Calculated properties

crystal  system  theory  remark  result
pristine platinum (111) substrate  W atom (in F5W; bonded to 5 F, and to Pt of the surface) of the adsorbed product of the step WF6 → WF5* + F*, coverage 0.94 per nm²  RPBE ΔSCF on r²SCAN+rVV10 geometries  its lab check passed, but had no case like this; the program warned about the relaxation's electronic state; its calibration, in a metal, may not carry over; the product may have lower forms; less sure for a transition metal in a compound  core-level W 4f7/2 binding energy (from the Fermi level, calibrated to one measured line) 34.45 eV
non-defective O atom near the interface of amorphous Al₂O₃ on SnO(001)  3.8 Å into the amorphous Al2O3 from interface 1, total charge +1, reaction: O-H → H on another O, sought towards the channel's middle  HISS + transition-state theory with a kT/h prefactor  one path at one site in one model; not checked against measurements  log10 of the zero-point-corrected forward rate per second (at 125 °C) 10.8; log10 of the zero-point-corrected forward rate per second (at 400 °C) 11.9; log10 of the zero-point-corrected reverse rate per second (at 125 °C) -13.4; log10 of the zero-point-corrected reverse rate per second (at 400 °C) -2.4
the reaction Cu(P(CH3)3)(acac)* → Cu(P(CH3)3)* + acac* on Al-terminated θ-CuAl2(001) precovered with 8.2 O per nm²  1.83 nm² cell, acac: acetylacetonate  RPBE//rev-vdW-DF2  the layer has a lower arrangement that the search missed; the saddle has no imaginary mode on a rigid slab; the surface itself rearranges; counts from the reactant's rearranged layer; the search may have missed a lower arrangement of the layer; the saddle is mainly another motion than the bond's breaking; it binds differently on the clean surface; the clean surface's cell may differ in width; the clean surface's value is doubtful  energy of the transition state less that on the clean surface, both relative to the gas 0.54 eV
amorphous gallium zinc oxide with an atomic Ga:Zn ratio of 1:2  Ga atom (bonded to 5 O; 2.98 Å from the defect) at an O vacancy (charge +2; the missing O was bonded to 2 Ga and 1 Zn; nearest metals Zn at 2.8 Å, Ga at 2.9 Å, Ga at 3.0 Å, Zn at 3.0 Å and Ga at 3.3 Å)  r2SCAN meta-GGA  not checked against measurements; a learned potential made the glass; includes a lasting rearrangement of the glass; without the cell's charged background, about 0.2 eV higher per unit of positive charge; with the core hole its sign may differ  initial-state Ga 1s binding-energy shift (relative to its element's mean in the defect-free film) 0.27 eV; initial-state Ga 1s binding-energy shift (relative to the same atom without the defect) 0.24 eV
gaseous ScCl2(NEtMe)  name: dichloro(ethylmethylamido)scandium  G0W0@ωB97X-D3(BJ)//ωB97X-D3(BJ)  not checked against measurements  binding energy of occupied level 19 (counted from the highest, with levels of like energy grouped) 27.6 eV; binding energy of occupied level 20 (counted from the highest, with levels of like energy grouped) 39.4 eV
amorphous In-Ga-Zn oxide (In:Ga:Zn = 5:1:6)  In atom (with a share of the trapped electrons; neighbours O at 2.10, 2.14 and 2.22 Å; nearest metal In at 2.98 Å; 3.08 Å from the defect) at interstitial H (charge -1; as a hydroxyl; nearest metals In at 2.6 Å, In at 2.6 Å, In at 2.6 Å, Ga at 2.7 Å and Zn at 2.9 Å)  r²SCAN ΔSCF  not checked against measurements; a learned potential made the glass; it may ionize in a larger cell; metals trap two of the electrons, and in HSE06 such forms are almost never as stable as charge +1; includes a lasting rearrangement of the glass; without the cell's charged background, about 0.2 eV higher per unit of positive charge  core-level In 3d binding-energy shift (relative to its element's mean in the defect-free film) -0.65 eV
pristine (110) facet of Ta  ordered monolayer of the phosphonic acid C11H26NO3P (R-PO(OH)2 → RPO3H* + ½ H2, R = 11-aminoundecyl), 3.72 molecules per nm², 2 per cell  r²SCAN+rVV10 on rev-vdW-DF2 geometries  not checked against measurements  reaction energy per molecule (from the uncoated surface and the gas, negative if favourable) -4.28 eV; work function of the uncoated surface 5.00 eV
the reaction Si2H6* → SiH3SiH2* + H* on Ru(10-15) precovered with 5.9 Si per nm²  1.35 nm² cell  harmonic transition-state theory on rev-vdW-DF2  this method missed its lab check on clean surfaces' barriers  log10 of the reaction probability per collision from the gas (300 °C) 0.0